Simulation summary

SnCuIrMg [F-43m, No. 216]
functional: r2SCAN
imaginary part of the interband dielectric function at 0.5 eV: 41
imaginary part of the interband dielectric function at 0.75 eV: 32
imaginary part of the interband dielectric function at 1 eV: 11
imaginary part of the interband dielectric function at 1.25 eV: 6.8
imaginary part of the interband dielectric function at 1.5 eV: 4.4
imaginary part of the interband dielectric function at 2 eV: 7.0

SnAlAu [P4/nmm, No. 129]
functional: r2SCAN
imaginary part of the interband dielectric function at 0.5 eV: 41
imaginary part of the interband dielectric function at 0.75 eV: 48
imaginary part of the interband dielectric function at 1 eV: 38
imaginary part of the interband dielectric function at 1.25 eV: 38
imaginary part of the interband dielectric function at 1.5 eV: 35
imaginary part of the interband dielectric function at 2 eV: 28

MgPt2 [I41/amd]
functional: r2SCAN
imaginary part of the interband dielectric function at 3 eV: 13
imaginary part of the interband dielectric function at 5 eV: 5.8

MnPaGe2O8 [I-4m2]
functional: r2SCAN+U
imaginary part of the interband dielectric function at 0.5 eV: 2.1
imaginary part of the interband dielectric function at 0.75 eV: 3.9
imaginary part of the interband dielectric function at 1 eV: 5.2
imaginary part of the interband dielectric function at 1.25 eV: 4.6
imaginary part of the interband dielectric function at 1.5 eV: 2.7
imaginary part of the interband dielectric function at 2 eV: 0.85